compound; space group; method; volume [Å³ per atom]
Cd3HgS2Se2; R3m; GGA-PBEsol; 26.7